Computed values

Calculations on an ordered monolayer of the thiol C12H26S (R-SH → RS* + ½ H2, R = dodecyl) on bare Ru(0001) (4.54 molecules per nm², 2 per cell) with optB88-vdW on rev-vdW-DF2 geometries (remark: not checked against measurements) yield a reaction energy per molecule relative to the uncoated surface and gas-phase molecules (negative = favorable) of -3.43 eV.
With optB88-vdW on rev-vdW-DF2 geometries, we obtain for an ordered monolayer of the carboxylic acid C13H26O2 (R-COOH → RCOO* + ½ H2, R = dodecyl) on (100) face of bare copper (4.51 molecules per square nanometre, with 2 in the computational cell) (remark: not checked against measurements) a reaction energy per molecule relative to the uncoated surface and gas-phase molecules (negative = favorable) of -2.38 eV.
With optB88-vdW on rev-vdW-DF2 geometries, we obtain for an ordered monolayer of the thiol C18H38S (R-SH → RS* + ½ H2, R = octadecyl) on bare Mo(110) (3.58 molecules per nm², 1 per cell) (remark: not checked against measurements) a reaction energy per molecule relative to the uncoated surface and gas-phase molecules (negative = favorable) of -4.55 eV.
With optB88-vdW on rev-vdW-DF2 geometries, we obtain for an ordered monolayer of the amine C6H7N (R-NH2 → RNH2*, R = phenyl) on bare monoclinic HfO2(001) (3.79 molecules per nm², 2 per cell) (remark: not checked against measurements) a reaction energy per molecule relative to the uncoated surface and gas-phase molecules (negative = favorable) of -1.87 eV.
Calculations on an ordered monolayer of the phosphonic acid C12H11O3P (R-PO(OH)2 → RPO3H* + H*, R = biphenyl-4-yl, H* on a surface anion) on bare α-Al2O3(0001) slab (3.41 molecules per square nanometre, with 2 in the computational cell) with optB88-vdW on rev-vdW-DF2 geometries (remark: not checked against measurements; protons moved, so the layer isn't quite the equation's product; includes a rearrangement of the surface) yield a reaction energy per molecule relative to the uncoated surface and gas-phase molecules (negative = favorable) of -4.51 eV.